{"formula": "monoclinic Li₂NiBr₅ (lithium nickel bromide)", "sg": "Cm", "case": "biaxial ε_∥ = +0.8%, (010) plane", "xc": "HSE06 hybrid DFT", "magnetization M [Bohr magnetons per atom]": 0.00}
{"formula": "triclinic FeTeCl₇", "sg": "P1", "case": "at 8 gigapascals", "xc": "r2SCAN meta-GGA", "magnetization M [Bohr magnetons per atom]": 0.56}
{"formula": "monoclinic intermetallic Co₃PdNi₂", "sg": "P2/m", "xc": "DFT-LDA", "magnetization M [Bohr magnetons per atom]": 1.12}
{"formula": "monoclinic MoPt₂Se₆ (molybdenum platinum selenide)", "sg": "C2/m", "xc": "rev-vdW-DF2", "magnetization M [Bohr magnetons per atom]": 0.17}
{"formula": "hexagonal intermetallic ScNi₅", "sg": "P6/mmm", "case": "+6.75% [11̄00]/[112̄0] shear strain", "xc": "r2SCAN+rVV10", "magnetization M [Bohr magnetons per atom]": 0.31}
{"formula": "Ba4TiRuO8", "sg": "Cmmm", "case": "-1% uniaxial strain along [010]", "xc": "r2SCAN meta-GGA", "magnetization M [Bohr magnetons per atom]": 0.14}
{"formula": "tetragonal Mn₂RuAuSb₂ (manganese ruthenium gold antimonide)", "sg": "P4̄m2", "case": "+3% strain applied along the [110] axis", "xc": "DFT-LDA", "magnetization M [Bohr magnetons per atom]": 1.18}
{"formula": "cubic Ba₂IrZnO₆ (barium iridium zinc oxide)", "sg": "Fm3̄m", "xc": "SCAN+rVV10", "magnetization M [Bohr magnetons per atom]": 0.30}
{"formula": "tetragonal intermetallic FeSnNi₆", "sg": "P4/mmm", "xc": "SOGGA", "magnetization M [Bohr magnetons per atom]": 0.63}
{"formula": "rhombohedral ordered MnHgS₀.₅Te₁.₅", "sg": "R3m", "xc": "r2SCAN meta-GGA", "remark": "not the ground state", "magnetization M [Bohr magnetons per atom]": 1.24}
{"formula": "tetragonal intermetallic Mn₂Fe₃Pt₅", "sg": "P4/mmm", "case": "using the Mn₂Fe₃Ni₅ cell parameters", "xc": "DFT (PBEsol)", "remark": "doubtful", "magnetization M [Bohr magnetons per atom]": 0.41}
{"formula": "Cu2CrSiSe4", "sg": "I-42m", "xc": "DFT (PBEsol)", "magnetization M [Bohr magnetons per atom]": 0.50}